DFT results

MoMg3O6 [R-3]; DFT (r2SCAN); mean Mg Bader volume: 4.8 Å³; mean Mo Bader volume: 8.2 Å³; mean O Bader volume: 14.3 Å³
Ga4AuLa5 [P4/mmm]; DFT (r2SCAN); mean La Bader volume: 24.4 Å³; mean Au Bader volume: 31.2 Å³; mean Ga Bader volume: 28.8 Å³